| crystal | space group | case | theory | remark | result |
|---|---|---|---|---|---|
| HfSiO4 | I41/amd | vanadium (V, which isn't a vacancy) on Hf's site, charge -2, spin 3/2, about C2v symmetry, nucleus: O with 1 Si at 1.59 Å and 1 Hf at 2.00 Å, 2.74 Å from the atom with the most spin, mean of 2 alike | DD-PBE0 on HSE06 geometries | - | isotropic ¹⁷O hyperfine coupling a -5.69 MHz; axial ¹⁷O hyperfine coupling b (A∥ = a + 2b) -0.96 MHz; quadrupole coupling eQVzz/h of ¹⁷O -3.72 MHz; net spin on the atom (in its Voronoi cell) 0.021 electrons |
| ordered Hf0.5Zr0.5O2 | Pc, monoclinic | Si_{Hf}-W_{Hf} pair, polar orthorhombic phase, Hf and Zr in alternate (001) planes, charge +1, spin 1/2, about C1 symmetry, nucleus: O with 1 W at 1.87 Å and 2 Zr at 2.09 to 2.16 Å, 1.87 Å from the atom with the most spin | HSE06 | - | isotropic ¹⁷O hyperfine coupling a 3.46 MHz; axial ¹⁷O hyperfine coupling b (A∥ = a + 2b) -3.80 MHz; quadrupole coupling eQVzz/h of ¹⁷O 2.73 MHz; field-gradient asymmetry η 0.56; net spin on the atom (in its Voronoi cell) 0.013 electrons; net s spin on the atom (in its PAW sphere) -0.001 electrons |
| HfO2 | Pca21 | Si on Hf's site next to Ti on Hf's site, charge +1, spin 1/2, about C1 symmetry, nucleus: O with 1 Si at 1.83 Å and 2 Hf at 2.47 to 2.58 Å, with the most spin | PBEsol on HSE06 geometries | a lower, rearranged state exists; the electron may be partly the host's own | isotropic ¹⁷O hyperfine coupling a -29.2 MHz; axial ¹⁷O hyperfine coupling b (A∥ = a + 2b) -89.6 MHz; quadrupole coupling eQVzz/h of ¹⁷O -8.03 MHz; net spin on the atom (in its Voronoi cell) 0.589 electrons |
| m-ZrO2 | - | Se_{O} center, charge +1, spin 1/2, on the O site with 3 Zr at a mean 2.09 Å, about C1 symmetry, nucleus: O with 4 Zr at 2.14 to 2.36 Å, 2.96 Å from the atom with the most spin | DD-PBE0 on HSE06 geometries | this charge is never the stable one | isotropic ¹⁷O hyperfine coupling a -9.15 MHz; axial ¹⁷O hyperfine coupling b (A∥ = a + 2b) -2.73 MHz; quadrupole coupling eQVzz/h of ¹⁷O -0.89 MHz; net spin on the atom (in its Voronoi cell) 0.018 electrons |
| α-Al2O3 | R-3c | Hf on Al's site next to Hf on Al's site, charge +1, spin 1/2, about D3 symmetry, nucleus: O with 3 Al at 1.85 to 2.00 Å and 1 Hf at 2.01 Å, 2.01 Å from the atom with the most spin, mean of 6 alike | r2SCAN on HSE06 geometries | in a test radical the isotropic part was over 25% off the all-electron value | isotropic ¹⁷O hyperfine coupling a -2.25 MHz; axial ¹⁷O hyperfine coupling b (A∥ = a + 2b) -1.95 MHz |
| hexagonal La2O3 | P-3m1 | Ge on La's site next to interstitial O, charge 0, spin 1/2, about C1 symmetry, nucleus: O with 1 Ge at 1.76 Å and 3 La at 2.55 to 3.11 Å, part of the defect, 2.19 Å from the atom with the most spin | HSE06 | this charge is never the stable one | isotropic ¹⁷O hyperfine coupling a -68.9 MHz; axial ¹⁷O hyperfine coupling b (A∥ = a + 2b) -64.9 MHz; quadrupole coupling eQVzz/h of ¹⁷O 6.20 MHz; field-gradient asymmetry η 0.57; net spin on the atom (in its Voronoi cell) 0.395 electrons; net s spin on the atom (in its PAW sphere) 0.011 electrons |
| quartz (SiO2) | P3221, trigonal | Zr_{Si}-F_{i} pair, charge 0, spin 1/2, about C1 symmetry, nucleus: O with 1 Si at 1.67 Å and 1 Zr at 2.16 Å, with the most spin | DD-PBE0 on HSE06 geometries | - | isotropic ¹⁷O hyperfine coupling a -55.7 MHz; axial ¹⁷O hyperfine coupling b (A∥ = a + 2b) -128 MHz; quadrupole coupling eQVzz/h of ¹⁷O -12.4 MHz; net spin on the atom (in its Voronoi cell) 0.803 electrons |
| MgO | Fm-3m | Sc on Mg's site next to Sc on Mg's site, charge +1, spin 1/2, about D2h symmetry, nucleus: O with 4 Mg at 2.06 to 2.16 Å and 2 Sc at 2.15 to 2.16 Å, 2.15 Å from the atom with the most spin, mean of 2 alike | PBEsol on HSE06 geometries | - | isotropic ¹⁷O hyperfine coupling a 3.83 MHz; axial ¹⁷O hyperfine coupling b (A∥ = a + 2b) -3.81 MHz; net spin on the atom (in its Voronoi cell) 0.048 electrons |
| β-Ga2O3 | C2/m, monoclinic | Pd_{Ga} center, charge 0, spin 1/2, on the Ga site with 6 O at a mean 2.00 Å, about C1 symmetry, nucleus: O with 3 Ga at 1.85 to 2.02 Å and 1 Pd at 2.23 Å, 2.23 Å from the atom with the most spin | PBEsol on HSE06 geometries | - | isotropic ¹⁷O hyperfine coupling a -70.5 MHz; axial ¹⁷O hyperfine coupling b (A∥ = a + 2b) -20.7 MHz; quadrupole coupling eQVzz/h of ¹⁷O -2.37 MHz; net spin on the atom (in its Voronoi cell) 0.132 electrons |
| rutile (TiO2) | - | Ir_{Ti} center, charge +1, spin 1, about D2h symmetry, nucleus: O with 1 Ir at 1.97 Å and 2 Ti at 1.97 to 1.99 Å, 1.97 Å from the atom with the most spin, mean of 4 alike | HSE06 | - | isotropic ¹⁷O hyperfine coupling a -3.93 MHz; axial ¹⁷O hyperfine coupling b (A∥ = a + 2b) -7.93 MHz; quadrupole coupling eQVzz/h of ¹⁷O -5.03 MHz; field-gradient asymmetry η 0.18; net spin on the atom (in its Voronoi cell) 0.088 electrons; net s spin on the atom (in its PAW sphere) 0.001 electrons |
| wurtzite ZnO | P63mc | Mg on Zn's site next to Sn on Zn's site, charge +1, spin 1/2, about Cs symmetry, nucleus: O with 1 Sn at 2.02 Å and 3 Zn at 2.04 to 2.05 Å, 2.02 Å from the atom with the most spin, mean of 2 alike | r2SCAN on HSE06 geometries | probably depends on the cell's size; in a test radical the isotropic part was over 25% off the all-electron value | isotropic ¹⁷O hyperfine coupling a -109 MHz; axial ¹⁷O hyperfine coupling b (A∥ = a + 2b) -8.19 MHz |
| alpha-quartz GeO2 | P3121, trigonal | Y_{Ge}-Y_{Ge} pair, charge -1, spin 1/2, about C1 symmetry, nucleus: O with 2 Ge at 1.74 to 1.75 Å, 2.65 Å from the atom with the most spin | DD-PBE0 on HSE06 geometries | this charge is never the stable one | isotropic ¹⁷O hyperfine coupling a -2.49 MHz; axial ¹⁷O hyperfine coupling b (A∥ = a + 2b) -5.58 MHz; quadrupole coupling eQVzz/h of ¹⁷O -7.74 MHz; net spin on the atom (in its Voronoi cell) 0.027 electrons |
| cubic Y2O3 | - | O_{i}-O_{i} pair, charge -1, spin 1/2, about C1 symmetry, nucleus: O with 1 O at 2.22 Å and 4 Y at 2.26 to 2.39 Å, part of the defect and with the most spin | DD-PBE0 on HSE06 geometries | this charge is never the stable one | isotropic ¹⁷O hyperfine coupling a -64.0 MHz; axial ¹⁷O hyperfine coupling b (A∥ = a + 2b) -90.8 MHz; quadrupole coupling eQVzz/h of ¹⁷O -11.0 MHz; net spin on the atom (in its Voronoi cell) 0.579 electrons |